RPBE//rev-vdW-DF2 predicts that RuCl2(CO)2* dissociation into RuCl2(CO)* and CO* on N-precovered Ru(0001) (5.9 N/nm²) (periodic surface cell of 1.02 square nanometres) (remark: the barrier may be too high, as the path starts above the reactants' lowest state; the saddle has no imaginary mode on a rigid slab) has an activation energy from the adsorbed reactant of 1.50 eV and a ΔΔE_TS (covered − clean, each vs. gas phase) of 2.34 eV.

r2SCAN+rVV10//rev-vdW-DF2 gives the reaction MoO(N(CH3)2)* → Mo(N(CH3)2)* + O* on Mo(111) (remark: the same calculation in rev-vdW-DF2 missed its lab check) an activation energy from the adsorbed reactant of 0.99 eV.